Calculated properties

Q: What does DFT (r2SCAN) give for the Pd-Cu-Au compound Pd12CuAu6 in R-3?
A: The total magnetic moment per atom is 0.1 μB per atom.

Task: estimate the DFT (r2SCAN) result for actinium copper oxide (Ac2Cu2O5) in C2/m.
Answer: total magnetic moment per atom 0.0 μB per atom

Task: estimate the DFT (r2SCAN) result for Fe2Pd5Au5 in C2/m.
Answer: total magnetic moment per atom 0.0 μB per atom

Task: estimate the DFT (r2SCAN) result for MgCu6OF11 in P1.
Answer: total magnetic moment per atom 0.2 μB per atom

Q: What does r2SCAN+U give for lithium aluminum chromium oxide (Li4AlCr3O8) in P2/m?
A: The total magnetic moment per atom is 0.0 μB per atom.

Q: What does DFT (r2SCAN) give for the W-Ni-Ir compound WNi4Ir in F-43m?
A: The total magnetic moment per atom is 0.3 μB per atom.

Task: estimate the r2SCAN+rVV10 result for Cr2Se3S in P3m1.
Answer: total magnetic moment per atom 0.0 μB per atom

Task: estimate the DFT (r2SCAN) result for K2NiFeC6N6 in Fm-3m.
Answer: total magnetic moment per atom 0.1 μB per atom

Q: What does r2SCAN+rVV10 give for sodium barium uranium sulfide (Na2BaU2S7) in I4/mmm?
A: The total magnetic moment per atom is 0.0 μB per atom.

Task: estimate the DFT (r2SCAN) result for hafnium manganese silicide (HfMnSi) in P-62m.
Answer: total magnetic moment per atom 0.9 μB per atom

Task: estimate the DFT (r2SCAN) result for HfTiCoCu in F-43m.
Answer: total magnetic moment per atom 0.0 μB per atom

Q: What does DFT (r2SCAN) give for NiPaBN in P4/nmm?
A: The total magnetic moment per atom is 0.0 μB per atom.